Computed values

4H-SiC [P63mc], F on C's site next to Ga on Si's site, 4H polytype, charge 0, on the Si site with 4 C at 1.89 to 1.90 Å and the C site with 4 Si at 1.89 Å / r2SCAN meta-GGA / C Bader charge averaged over 2 atoms located 2.2 Å from the center of the defect: -2.52 e / Bader charge on a single Si atom at 2.6 Å from the defect centre: 2.89 e / Bader charge on a single C atom at 2.7 Å from the defect centre: -2.50 e / Si Bader charge averaged over 2 atoms located 2.7 Å from the center of the defect: 2.08 e / Bader charge on a single Si atom at 2.9 Å from the defect centre: 2.79 e / C Bader charge averaged over 2 atoms located 3.1 Å from the center of the defect: -2.79 e
fluorinated m-HfO₂(001) with 7.6 bridging F/nm², C atom (bonded to 3 H and C) of intact adsorbed EtSH, adsorption density 0.95 nm⁻² / r²SCAN on r²SCAN+rVV10 geometries (remark: one of several forms of this termination; the surface is metastable, as it has a lower form) / atoms-in-molecules (AIM) charge on C in the ground state: 0.08 e / final-state partial charge on C from Bader analysis, including the charge of the core hole: -1.09 e / increase in the adsorbate's Bader electron population with the core hole (an overestimate of the charge transfer): 0.10